Calculated properties

Compound	System	Method	Integrated spin density summed over all Be sites [electrons]	Integrated spin density summed over all C sites [electrons]	Integrated spin density summed over all Si sites [electrons]	Integrated spin density summed over all Ti sites [electrons]
4H-SiC	substitutional Ti impurity at the Si site adjacent to a substitutional Be impurity at the Si site, 4H phase, net charge 0, total spin 1, silicon h site and silicon k site, approximate point group Cs	HSE06	0.12	1.72	0.07	0.10